Computed values

According to PBE0, tetragonal YNbO4 [I41/a, tetragonal] ((001) in-plane biaxial strain of +2.4%, no out-of-plane cell relaxation) has a computed band gap of 6.2 eV. Experimentally, unstrained YNbO4 (C2/c) has an optical gap of 4.1 eV (absorbance spectrum).
According to PBEsol, Ba2 Mn1 O6 Te1 [Fm-3m, cubic] ((001) biaxial strain, ε = -0.75%) (remark: not the ground state) has a lowest optical phonon at the zone centre (negative if imaginary) of 96.72 cm⁻¹.
At the r²SCAN level, ordered Sc0.5Al0.5N [P-4m2, tetragonal] ((110) biaxial strain, ε = +1%) shows a strain normal to the (110) plane of -1.401 %.
According to SevenNet-l3i5 (machine-learned potential), BaAsO3 [Fm-3m] has a lowest optical phonon at the zone centre (negative if imaginary) of -223.0 cm⁻¹.
At the PBEsol level, Al1 Y1 Zn2 [R-3m, rhombohedral] (using the YPd2Al cell parameters) shows a computed band gap of 0.0 eV.
According to HSE06, Cl1 Sb1 Sr2 [R-3m, rhombohedral] has a computed smallest direct gap of 1.602 eV.
At the MS0 level, As5 Mo6 P1 [P-62m, hexagonal] shows a computed band gap of 0.0 eV.
According to PBEsol, Ga2AlAs3 [P31m] has a volume of 23 Å³/atom.
At the r²SCAN level, PbSc2RuO6 [R3] (+2% biaxial strain in the (0001) plane) (remark: without LO-TO splitting) shows a highest zone-center phonon of 614 cm-1.
At the SevenNet-l3i5 (machine-learned potential) level, SnGeSi [P3m1] (-1% biaxial strain in the (0001) plane) shows an energy relative to the unstrained cell of 1.631 meV/atom and a mean in-plane stress, positive in tension of -1.027 GPa.
At the SevenNet-0+D3(BJ) (machine-learned potential) level, Br1 O6 Pd1 Rb1 [P312, trigonal] shows a volume of 16 Å³/atom.
According to PBEsol, N2 W1 [P-6m2, hexagonal] ((10-10) biaxial strain, ε = +1.2%) has a computed band gap of 1.0 eV.